DFT results

compound & symmetry & functional & result \\
\hline
C15 PuCo2 & Fd-3m & r2SCAN & first-neighbor distance r(Co–Co) 2.53 Å; closest Pu–Co contact distance 2.96 Å \\
Sr4GeBi & C2/c, #15 & r2SCAN & closest Sr–Ge contact distance 3.24 Å; closest Sr–Bi contact distance 3.48 Å \\
NiAl12 & Im-3, #204 & r2SCAN & closest Ni–Al contact distance 2.68 Å \\
YNi2Si & Pnma & r2SCAN & closest Ni–Si contact distance 2.35 Å; closest Y–Ni contact distance 2.78 Å \\
Ti2MnIr & Fm-3m, #225 & r2SCAN & closest Ti–Ir contact distance 2.63 Å; closest Ti–Mn contact distance 2.63 Å \\
Mg4PdZn & I422, #97 & r2SCAN & closest Pd–Zn contact distance 2.65 Å; closest Mg–Pd contact distance 2.77 Å \\
Pd3CuSb & P21/m, #11 & r2SCAN & closest Pd–Cu contact distance 2.55 Å; closest Pd–Sb contact distance 2.67 Å \\
Rb3PuO4(OH)2·H2O & P21/c, #14 & r2SCAN & closest O–H contact distance 0.97 Å; closest Pu–O contact distance 1.87 Å; closest Rb–O contact distance 2.85 Å \\
CuZn2In & P21/m, #11 & r2SCAN & closest Cu–Zn contact distance 2.51 Å; closest Cu–In contact distance 2.58 Å \\
C16H11F3O & P-1, #2 & r²SCAN+rVV10 & closest C–H contact distance 1.08 Å; closest C–O contact distance 1.23 Å; first-neighbor distance r(C–C) 1.34 Å; closest C–F contact distance 1.34 Å \\
AcPuO4(OH)2 & P-1, #2 & r²SCAN+U & closest O–H contact distance 0.98 Å; closest Pu–O contact distance 1.83 Å; closest Ac–O contact distance 2.62 Å \\
PbIn2PaCl8 & P2/m, #10 & r²SCAN+rVV10 & closest Pa–Cl contact distance 2.60 Å; closest Pb–Cl contact distance 2.84 Å; closest In–Cl contact distance 2.93 Å \\
Hf3In & Pm-3m, #221 & r2SCAN & first-neighbor distance r(Hf–Hf) 3.12 Å; closest Hf–In contact distance 3.12 Å \\
BaPd2Al2 & I4/mmm, #139 & r2SCAN & closest Pd–Al contact distance 2.53 Å; closest Ba–Pd contact distance 3.43 Å \\
TiMoSb4 & Cm & r2SCAN & closest Mo–Sb contact distance 2.78 Å; first-neighbor distance r(Sb–Sb) 2.81 Å; closest Ti–Sb contact distance 2.82 Å \\
RhPd2In3 & P4/mmm & r2SCAN & closest Rh–In contact distance 2.79 Å; closest Pd–In contact distance 2.82 Å \\